Simulation summary

ordered W0.5Mo0.5 (010) (Cmme) (slab thickness = 8.9 Å) was studied in PET-OMAD-S (machine-learned potential), where its specific surface energy equals 3.23 J m⁻².

Within DFT (PBEsol), PdNiSi (11-20) (P3m1) (slab thickness = 7.9 Å) is found to have a specific surface energy of 1.58 J m⁻².

Within PET-OMAD-S (machine-learned potential), ordered In0.5Ga0.25Al0.25As (010) (Cm) (slab thickness = 6.3 Å) is found to have a specific surface energy of 0.62 J m⁻².

rock-salt lead(II) selenide (001) (slab thickness = 9.2 Å) was studied in PW91, where its specific surface energy equals 0.23 J m⁻².

Within DFT (PBEsol), the (10-10) surface of HfTa2C3 (P-3m1) (5.5 Å film) is found to have a specific surface energy of 4.12 J m⁻².

Within DFT (PBE), the (110) surface of sphalerite (zinc sulphide) (slab thickness = 15.1 Å) (remark: doubtful: it includes the strain energy of another functional's geometry) is found to have a specific surface energy of 0.43 J m⁻².

Within DFT (r2SCAN), the (110) surface of tetrataenite (NiFe) (slab thickness = 3.5 Å) (remark: doubtful: it includes the strain energy of another functional's geometry) is found to have a specific surface energy of 2.48 J m⁻².

magnesium orthostannate (010) (Pbam) (slab thickness = 14.7 Å) was studied in SevenNet-l3i5 (machine-learned potential), where its specific surface energy equals 0.87 J m⁻².

Within DFT (LDA), MgSc2Ga2 (100) (P4/mbm) (slab thickness = 10.8 Å) (remark: doubtful: it includes the strain energy of another functional's geometry) is found to have a specific surface energy of 1.63 J m⁻².

Within DFT (PBEsol), the (010) surface of HfZrO4 (P21/m) (3.6 Å film) is found to have a specific surface energy of 0.99 J m⁻².

Within DFT (PBEsol), FeB-type hafnium monosilicide (010) (slab thickness = 5.6 Å) is found to have a specific surface energy of 2.09 J m⁻².

Within DFT (PBEsol), InGaAlAs3 (010) (Cm) (slab thickness = 8.3 Å) (remark: doubtful: it includes the strain energy of another functional's geometry) is found to have a specific surface energy of 0.65 J m⁻².

Within EAM (force field), Pt2Pd3 (100) (C2/m) (slab thickness = 8.1 Å) is found to have a specific surface energy of 1.97 J m⁻².

indium disilicate (110) (C2/m) (slab thickness = 15.6 Å) was studied in DFT (LDA) (remark: doubtful: it includes the strain energy of another functional's geometry), where its specific surface energy equals 1.28 J m⁻².

VRuO4 (010) (Cmmm) (slab thickness = 10.0 Å) was studied in DFT (PBE), where its specific surface energy equals 0.78 J m⁻².

The (10-10) surface of α-NaS (P-62m) (17.7 Å film) was studied in revTPSS (remark: doubtful: it includes the strain energy of another functional's geometry), where its specific surface energy equals 0.44 J m⁻².

The (100) surface of Pt2GeSi (Pmn21) (5.4 Å film) was studied in DFT (PBE) (remark: doubtful: it includes the strain energy of another functional's geometry), where its specific surface energy equals 1.27 J m⁻².

Within Buckingham (force field), the (001) surface of TiO2 (Pnma) (9.0 Å film) is found to have a specific surface energy of 0.74 J m⁻². Experiment gives TiO2 (rutile, P42/mnm) a mean surface energy of 2.2 J/m² (calorimetry).

Ta2TiC3 (001) (Immm) (slab thickness = 14.1 Å) was studied in DFT (PBE), where its specific surface energy equals 3.65 J m⁻².

Within DFT (LDA), wurtzite cadmium(II) oxide (10-10) (slab thickness = 6.2 Å) is found to have a specific surface energy of 0.90 J m⁻². When CdO (Fm-3m) is measured, the mean surface energy is 0.5 J/m² (rough surface enthalpy from heat of dissolution of powder, heat of solution calorimetry).

The (110) surface of ZrTiO4 (Pmc21) (10.7 Å film) was studied in DFT (PBEsol), where its specific surface energy equals 0.46 J m⁻².

cubic gallium(III) nitride (110) (slab thickness = 11.0 Å) was studied in Stillinger-Weber (force field), where its specific surface energy equals 2.42 J m⁻².

Within DFT (LDA), RuTi (110) (Pm-3m) (slab thickness = 8.6 Å) is found to have a specific surface energy of 2.99 J m⁻².

Within PET-OMAD-S (machine-learned potential), BaAgO2 (001) (Cmcm) (slab thickness = 4.4 Å) is found to have a specific surface energy of 0.77 J m⁻².